crystal; space group; case; theory; remark; result; experimental value
V3S4; P63/m; F substituting for S (6-fold site), 1 in 16; HSE03; -; density of states within about 0.4 eV of the Fermi level 0.293 states/eV per atom; -
Ba-Pt-Au-Ga compound Ba2Pt3AuGa4; P-4m2; -; HSE06; -; density of states within about 0.4 eV of the Fermi level 0.460 states/eV per atom; -
BaCO3; Ama2; K_Ba center, 12.5% K; r2SCAN; -; "net spin moment of the cell 1 μB; largest spin moment on one atom 0.053 μB"; -
silver selenide Ag5Se4; I4/m; Sb_Ag center (6-fold site), 1 in 15; r2SCAN; -; density of states within about 0.4 eV of the Fermi level 0.406 states/eV per atom; -
AgCu2PSe4; I-42m; (100) surface, 8.6 Å film; r2SCAN; -; surface energy 0.44 J/m2; -
ordered In0.6Ga0.4Te (100) surface; C2/m; 10.9 Å film; EV93; doubtful; density of states within about 0.2 eV of the Fermi level 0.228 states/eV per atom; -
ordered In0.25Al0.75P; R3m; Cd_In center, 1 in 4; r2SCAN; -; "lattice constant a 3.926 Å; lattice constant c 39.01 Å; mean distance from the doped site to its 4 nearest neighbours 2.514 Å; change in volume per atom -0.352 %"; -
Fe-Bi compound FeBi2; I4/mcm; (101)-oriented surface, 4.4 Å film; r2SCAN; -; "density of states within about 0.2 eV of the Fermi level 0.608 states/eV per atom; spin polarisation near the Fermi level -14.83 %; largest spin moment on one atom 2.914 μB"; -
CsPS3; Immm; -; PBEsol; -; "shear modulus (Hill average) 4.89 GPa; Young's modulus (Hill average) 12.47 GPa; Poisson's ratio (Hill average) 0.274; longitudinal speed of sound in a polycrystal 2.320 km/s; transverse speed of sound in a polycrystal 1.295 km/s; elastic Debye temperature 138.8 K"; -
GeOZr3; Cmcm; -; r²SCAN+D3(BJ); -; energy of formation -1.67 eV/atom; -
rubidium palladium selenide Rb2PdSe2; Immm; (100)-oriented surface, 3.8 Å film; HSE06; doubtful: it includes the strain energy of another functional's geometry; surface energy 0.58 J/m2; -
Mn-Al compound MnAl; Pmma; (100)-oriented surface, 14.9 Å film; PBEsol+DMFT; -; "largest lasting moment of a d shell in the paramagnet 2.849 μB; largest instantaneous moment of a d shell 3.170 μB"; -
ordered HfTaSeTe0.5S2.5; Cm; -; HSE06; -; computed band gap 0.00 eV; -
Ca-Mn-Bi compound CaMn2Bi2; P2_1/m; (010)-oriented surface, 4.0 Å film; SevenNet-l3i5 (machine-learned potential); not the ground state; surface energy 0.50 J/m2; -
silver chloride AgCl; P4_2/mnm; (100)-oriented surface, 7.1 Å film; HSE12; -; ionization energy 7.17 eV; AgCl (Fm-3m): ionisation energy 6 eV (photoemission threshold)
strontium lanthanum ruthenium silicide SrLaRu2Si2; P4mm; V_Ru (q = 0) center, 24-atom cell; HSE06; -; density of states within about 0.4 eV of the Fermi level 0.516 states/eV per atom; -
BC4CuN4; P-43m; Mn_Cu center, 1 in 4; HSE06; doubtful: the run may have ended in a false, metastable or unconverged electronic or spin state; computed gap between filled and empty levels 0.476 eV; -
zirconium platinum germanide ZrPtGe; Pnma; (001)-oriented surface, 15.3 Å film; optB86b-vdW; -; work function 4.22 eV; -
Fe3CuSb4Te4; Pm; -; PET-OMat-S (machine-learned potential); not the ground state; volume 29.5 Å³/atom; -
Mg-Ti-Rh compound Mg3TiRh4; R-3m; (11-20)-oriented surface, 8.7 Å film; r2SCAN; -; density of states within about 0.2 eV of the Fermi level 0.496 states/eV per atom; -
GeSe3Sn; P-31m; 2D form, 1 layer; LDA; -; computed band gap 0.00 eV; -
As2Se3; C2/m; -; r²SCAN+D3(BJ); -; energy of formation -0.10 eV/atom; As2Se3 (phase not stated): formation enthalpy -103 kJ/mol (single crystal, 298.15 K, uncertainty 21 kJ/mol, direct synthesis calorimetry)
Mg-Pd-Ga compound Mg2PdGa3; P6_3/mmc; (10-10)-oriented surface, 4.5 Å film; GAM; doubtful; density of states within about 0.2 eV of the Fermi level 0.488 states/eV per atom; -
Y3ScRh4Te4; P-43m; -; mBEEF; -; volume 21.9 Å³/atom; -